Calculated properties

According to HSE06, a vacancy–Sn defect pair (v(C)–Sn(C)) in cubic diamond (carbon) (charge +1, spin 1/2, about C2h symmetry, nucleus: C with 4 C at 1.54 to 1.56 Å, 4.49 Å from the atom with the most spin, mean of 4 alike) has a principal ¹³C hyperfine value (smallest in size) of 2.88 MHz, a principal ¹³C hyperfine value (middle in size) of 2.95 MHz, a principal ¹³C hyperfine value (largest in size) of 4.98 MHz and a core-polarization part of the isotropic ¹³C hyperfine coupling of -0.57 MHz.
At the HSE06 level, a Mn dopant on a Si site (Mn(Si)) in 3C-silicon carbide (3C polytype, charge +1, spin 1, about Td symmetry, nucleus: C with 3 Si at 1.91 Å and 1 Mn at 1.92 Å, 1.92 Å from the atom with the most spin, mean of 4 alike) (remark: may be spin-contaminated) shows a principal ¹³C hyperfine value (smallest in size) of -23.9 MHz, a principal ¹³C hyperfine value (middle in size) of -23.9 MHz, a principal ¹³C hyperfine value (largest in size) of -41.4 MHz and a core-polarization part of the isotropic ¹³C hyperfine coupling of 10.8 MHz.
According to HSE06, a S–C defect pair (S(O)–C(O)) in monoclinic hafnium dioxide (P2₁/c, no. 14) (charge +1, spin 1/2, on the O site with 3 Hf at a mean 2.08 Å and the O site with 3 Hf at a mean 2.08 Å, about C1 symmetry, nucleus: C with 1 S at 1.72 Å and 3 Hf at 2.20 to 2.37 Å, part of the defect and with the most spin) has a principal ¹³C hyperfine value (smallest in size) of -1.17 MHz, a principal ¹³C hyperfine value (middle in size) of -3.88 MHz, a principal ¹³C hyperfine value (largest in size) of 170 MHz and a core-polarization part of the isotropic ¹³C hyperfine coupling of -66.3 MHz.
At the HSE06 level, a Ga–C defect pair (Ga(In)–C(O)) in cubic indium sesquioxide (charge +3, spin 1/2, on the In site with 6 O at a mean 2.19 Å, about C1 symmetry, nucleus: C with 2 O at 1.27 Å and 1 Ga at 1.91 Å, part of the defect, 4.35 Å from the atom with the most spin) (remark: probably depends on the cell's size) shows a principal ¹³C hyperfine value (smallest in size) of 11.2 MHz, a principal ¹³C hyperfine value (middle in size) of 12.1 MHz, a principal ¹³C hyperfine value (largest in size) of 19.7 MHz and a core-polarization part of the isotropic ¹³C hyperfine coupling of -2.05 MHz.